{"formula": "TiTaSi4", "sg": "F222", "xc": "vdW-DF2", "density of states within about 0.4 eV of the Fermi level [states/eV per atom]": 0.284}
{"formula": "AuRb₃Sn₄", "sg": "Pmmn", "case": "(001) face, film thickness 13.1 Å", "xc": "r²SCAN", "remark": "doubtful: the gap is so narrow that the bands may be crossed or inverted", "calculated band gap [eV]": 0.11}